S substituting for Ni at the (101) twin boundary in MnP-type NiSi, substituting on the most open Ni site, one solute atom per 1.01 nm² / r²SCAN (remark: not checked against measurements; the solute relaxes over 1 Å off that site) / E_seg relative to a substitutional site in bulk NiSi (negative if bound) -1.81 eV
Ni substituting for Si at the coincidence interface of Pnma NiSi(010) with two sheets of graphene, substituting for Si 1.6 Å from the interface plane, one antisite atom per 1.13 nm², matched at 4:21 surface cells, rotated by 12.6°, graphene strained by 2.4% and 1% / r2SCAN+rVV10 (remark: not checked against measurements; an idealized interface, with no sites tried inside the graphene) / E_seg relative to a substitutional site in bulk NiSi (negative if bound) -1.05 eV